Computed values

| formula | space group | method | remark | result | experiment |
|---|---|---|---|---|---|
| InP | - | DFT-PBE | - | calculated smallest direct gap 0.681 eV | band gap 1.29 eV (298 K) |
| BaPbSn2O6 | Amm2 | optB88-vdW | without LO-TO splitting | highest zone-center phonon 670 cm⁻¹ | - |